Computed values

When a surface Ti atom (bonded to 5 N, and to N of the adsorbate; level with the adsorbate-free surface's top heavy atom; one of 2 alike) beside the adsorbed product of the step Zr(NMe2)4 → Zr(NMe2)3* + NMe2* on pristine TiN (100) facet (coverage 0.86 per nm²) is calculated with RPBE ΔSCF on r2SCAN+rVV10 geometries (remark: its lab check passed, but had no case like this; the program warned about the relaxation's electronic state; the product may have lower forms), the binding energy offset of the titanium 2p3/2 photoemission peak from the substrate's own peak is -0.03 eV.
We ran HSE06 ΔSCF on r2SCAN+rVV10 geometries on a surface Ti atom (bonded to 4 O, and to 2 F of the adsorbate; 1.7 Å below the adsorbate-free surface's top heavy atom) beside reacted NF3 (split into NO (with O from the slab, with no bond to the surface) and 3 × F (on Ti)) on hydroxylated anatase TiO2(001) at a terminal OH coverage of 4.7 nm⁻² (coverage 0.78 per nm²) (remark: its lab check passed, but had no case like this; the real surface's full reconstruction is left out; other products may be lower; less sure, as electrons probably drifted into a level that the hole pulls down; less sure for a transition metal in a compound) and found that its binding energy offset of the titanium 2p3/2 photoemission peak from the substrate's own peak is 0.53 eV.
We ran RPBE ΔSCF on r2SCAN+rVV10 geometries on a surface Ti atom (bonded to 8 Si, and to P of the adsorbate; level with the adsorbate-free surface's top heavy atom) beside reacted PCl3 (split into P (on Si and Ti) and 3 × Cl (on Ti)) on clean C54-TiSi2(001) (coverage 0.64 per nm²) (remark: its lab check passed, but had no case like this; the thin slab distorts; the surface is metastable, as it has a lower form; other products may be lower) and found that its binding energy offset of the titanium 2p3/2 photoemission peak from the substrate's own peak is 0.44 eV.
We ran r2SCAN ΔSCF on r2SCAN+rVV10 geometries on a Ti atom (in C6H18N3Ti; bonded to 3 N, and to O of the surface) of the adsorbed product of the step O-H* + Ti(NMe2)4 → O-Ti(NMe2)3* + HNMe2 on hydroxylated bixbyite In2O3(111), with 3.4 bridging OH per nm² (coverage 0.56 per nm²) (remark: not checked against measurements; the product may have lower forms; less sure for a transition metal in a compound) and found that its core-level Ti 2p3/2 binding-energy shift (relative to Ti bonded to 4 N in gaseous Ti(NMe2)4) is -0.11 eV, its initial-state part of the Ti 2p3/2 shift (relative to Ti bonded to 4 N in gaseous Ti(NMe2)4) is 0.61 eV and its final-state (screening) part of the Ti 2p3/2 shift (relative to Ti bonded to 4 N in gaseous Ti(NMe2)4) is -0.72 eV.
When a Ti atom (bonded to 4 N, and to O of the surface) of intact adsorbed Ti(NMe2)4 on hydroxylated monoclinic ZrO2 (-111) facet with 4.5 μ-OH groups per nm² (coverage 0.75 per nm²) is calculated with PBEsol ΔSCF on r2SCAN+rVV10 geometries (remark: not checked against measurements; a bond of the surface opens; less sure for a transition metal in a compound), the core-level Ti 2p3/2 binding-energy shift (relative to Ti bonded to 4 N in gaseous Ti(NMe2)4) is 0.30 eV.